First-principles data

Formula & System & Functional & Remark & Transition level above valence band (-1/-3) [eV] \\
\hline
anosovite-type tantalum(V) nitride & Pb_Ta center, on the 8f site with 6 N neighbours at a mean 2.09 Å & G0W0 from r2SCAN + r2SCAN relaxation energies & spin-orbit coupling matters here, and is left out; a charge may not be stable; not converged with the cell's size; not checked against measurements & 2.00 \\